body-centered cubic tantalum, +1% biaxial strain in the (111) plane, other dimensions held
functional: EAM (force field)
energy relative to the unstrained cell: 5.225 meV/atom
mean in-plane stress, positive in tension: 4.890 GPa

Co2Pt7 [P-31m]
functional: DFT-r2SCAN
density of states within about 0.2 eV of the Fermi level: 0.815 states/eV per atom
spin polarisation near the Fermi level: -36.25 %
largest spin moment on one atom: 2.275 μB

Ti8NiHg3 [P4/mmm]
functional: DFT-PBEsol
formation energy: -0.20 eV/atom

cesium hydride [Pm-3m], +3% biaxial strain in the (111) plane
functional: DFT (LDA)
hole mass (harmonic mean over directions): 0.366 m_e
energy relative to the unstrained cell: 4.150 meV/atom
mean in-plane stress, positive in tension: 0.979 GPa

Si2CN4 [Aea2], -1.5% biaxial strain in the (010) plane
functional: DFT-r2SCAN
volume: 12.9 Å³/atom

Hf4ZrSSe9 [Cm]
functional: r2SCAN+D3(BJ)
calculated smallest direct gap: 0.917 eV

RuPt4Ni3Si4 [Pm]
functional: DFT-PBEsol
density of states within about 0.4 eV of the Fermi level: 0.327 states/eV per atom

Pd3NiAu2 [P4/mmm], spins alternating (100) planes
functional: DFT-PBEsol
density of states within about 0.4 eV of the Fermi level: 1.167 states/eV per atom
largest spin moment on one atom: 0.667 μB
energy relative to the ferromagnetic start: 70.97 meV per Ni atom

RePt5 [P-62m]
functional: DFT-PBEsol
volume: 14.9 Å³/atom

In3Ga4P3Sb4 [R3m], +2.25% uniaxial strain along [0001], other dimensions held
functional: DFT-r2SCAN
mean distance to the nearest neighbour: 2.584 Å
shortest distance from P to its first shell of neighbours: 2.396 Å
longest distance from P to its first shell of neighbours: 2.606 Å

Ni5Ag3 [Fmmm], -2.4% uniaxial strain along [100]
functional: PET-OMat-S (machine-learned potential)
volume: 13.2 Å³/atom

LaTaN2O [Fmmm], started as C2/m
functional: HLE17
median energy of the optical transitions: 3.263 eV